Calculated properties

Compound  Symmetry  Case  Theory  Remark  Result
cubic cobalt disilicide (CoSi2)  #225  sulfur in an interstitial position (S_i)  r²SCAN  -  relaxation volume in a 192-site supercell 14.5 Å^3; distance from the point-defect atom to the closest silicon atom 2.09 Å; Q_Bader(S), defect atom -1.27 e
cubic Y2O3  Ia-3  Al on Y's site next to interstitial H, in its lowest form at each charge  HSE  the pair may not be bound; not checked against measurements  relaxation volume ΔV_rel of the -1 charge state, Fermi energy at the valence band edge -11.7 Å^3; trace of the relaxation volume tensor for q = -1, E_F at the CBM -16.3 Å^3; min. slope of formation energy vs. (001) biaxial tensile strain across orientational variants of the defect, q = -1, E_F = VBM 87 meV/%; maximum dE_f/dε over defect orientations for biaxial tensile strain in the (001) plane, q = -1, E_F at the VBM 125 meV/%; rate of change of the formation energy with uniaxial-stress tensile strain along [110], q = -1, Fermi energy at the valence band edge, lowest value over orientations 22 meV/%; maximum strain derivative of the defect formation energy over orientations, uniaxial tension along [110], charge state -1, Fermi level at the VBM 78 meV/%